DFT results

## Nb₅TaTe₄ (Cmmm)
r²SCAN+rVV10 results
net magnetic moment μ: 0.00 μ_B/atom

## BaClKSe (R3m)
vdW-DF-cx results
net magnetic moment μ: 0.00 μ_B/atom

## CCd₂Th₃ (Cmmm)
DFT (r2SCAN) results
net magnetic moment μ: 0.00 μ_B/atom

## Na₂S (sodium sulphide) (P6₃mc)
DFT (PBEsol) results
net magnetic moment μ: 0.00 μ_B/atom

## Cs₂Se₃Zr (Cmcm)
r²SCAN+rVV10 results
net magnetic moment μ: 0.00 μ_B/atom

## CrInSe₆Sn₂ (P-31m)
r²SCAN+rVV10 results
net magnetic moment μ: 0.00 μ_B/atom

## Cs₃F₂₃Hg₆Sn₄ (C2/m)
DFT (r2SCAN) results
net magnetic moment μ: 0.00 μ_B/atom

## Na₄O₁₂Si₃Zr₂ (R-3c)
DFT (r2SCAN) results
net magnetic moment μ: 0.00 μ_B/atom

## As₂Ca (I4/mmm)
r²SCAN+rVV10 results
net magnetic moment μ: 0.00 μ_B/atom

## TlAlO2 (R-3c)
DFT (r2SCAN) results
net magnetic moment μ: 0.00 μ_B/atom

## HIn₂Ti₆ (P-3m1)
DFT (r2SCAN) results
net magnetic moment μ: 0.00 μ_B/atom

## B₂C₂O₁₁Ta₂ (Amm2)
r²SCAN+rVV10 results
net magnetic moment μ: 0.00 μ_B/atom

## Zr2HIBr5 (Amm2)
optB86b-vdW results
net magnetic moment μ: 0.00 μ_B/atom

## In₂ZnZr (P4/mmm)
DFT (PBEsol) results
net magnetic moment μ: 0.00 μ_B/atom

## Ag₄CdLi₂Ti₃ (P4/mmm)
DFT (r2SCAN) results
net magnetic moment μ: 0.00 μ_B/atom

## PdAs2H (Pmna)
DFT (r2SCAN) results
net magnetic moment μ: 0.00 μ_B/atom

## B₂CsO₆Ta (Cm)
r²SCANh results
net magnetic moment μ: 0.00 μ_B/atom

## ScTc₂ (Fd-3m)
DFT (r2SCAN) results
net magnetic moment μ: 0.00 μ_B/atom

## BiSBr (bismuth sulfide bromide) (Pnma)
PBE+D3 results
net magnetic moment μ: 0.00 μ_B/atom

## CaCu₂P₂ (I4/mmm)
DFT (r2SCAN) results
net magnetic moment μ: 0.00 μ_B/atom

## LaN₂Tc (P4/mmm)
r²SCAN+rVV10 results
remark: the magnetic order is undecided
net magnetic moment μ: 0.00 μ_B/atom

## Au₂TlY₂ (P4/mbm)
DFT (r2SCAN) results
net magnetic moment μ: 0.00 μ_B/atom

## TiCu4Ag (F-43m)
DFT (r2SCAN) results
net magnetic moment μ: 0.00 μ_B/atom

## Se₃SnZr (R3m)
HSE06+D3 results
net magnetic moment μ: 0.00 μ_B/atom